ordered Mg₀.₅Cd₀.₅S (space group No. 33), (010)-oriented surface, 8.1-Å-thick slab
functional: HSE06 hybrid DFT
E_vac − E_VBM: 7.04 eV

Cs₂I₄Mg (space group No. 139), (100)-oriented surface, 5.8-Å-thick slab
functional: PBEsol+D3
remark: doubtful: it includes the strain energy of another functional's geometry
specific surface energy: 0.21 J m-2

Au6In (space group P4/mmm), Pb substituting for In, 1 in 4
functional: HSE06 hybrid DFT
ΔE_sub: 0.96 eV

Al₁₂W (space group No. 204), Si substituting for Al, 1 out of 24
functional: GGA-PBEsol
mean density of states in a window of roughly ±0.4 eV centred on E_F: 0.311 states/eV per atom

CdClO₂Sb (space group No. 11)
functional: HSE06 hybrid DFT
theoretical min. direct gap: 3.537 eV

Pt2NiAl3 (space group P4/mmm)
functional: GGA-PBEsol
bulk modulus K: 191 GPa

Hf₂Pt₉Zn (space group No. 123), Ti substituting for Hf, 1 out of 8
functional: r2SCAN meta-GGA
a: 3.974 Å
lattice constant c: 11.81 Å
mean distance between the dopant and its 12 nearest neighbours: 2.782 Å
change in average atomic volume: -0.536 %

CN₃Nb₂Ta₂ (space group No. 164), O substituting for N (next to 6 Ta), 16.7% O doping
functional: r2SCAN meta-GGA
a: 3.045 Å
lattice constant c: 11.02 Å
mean distance between the dopant and its 6 nearest neighbours: 2.328 Å
change in average atomic volume: 0.206 %

BCuSe₂ (space group No. 33), Cl substituting for Se (site 1 of 2), 1 out of 16
functional: GGA-PBEsol
remark: doubtful: the moment doesn't fit the electron count, so bands are partly filled on this k-mesh
net spin magnetic moment per cell: 0.825 μ_B
highest spin moment of any atom: 0.103 μ_B

LaAgAl4Ge2 (space group R-3m), (10-10) surface, 4.9 Å film
functional: GGA-PBEsol
specific surface energy: 1.16 J m-2

CrMo2Co5 (space group Cmmm)
functional: r2SCAN meta-GGA
remark: doubtful
magnetization M: 0.30 μB per atom

AlNaP₂Se₆, As substituting for P in a sheet, 25% As doping
functional: MS0
electron affinity: 3.89 eV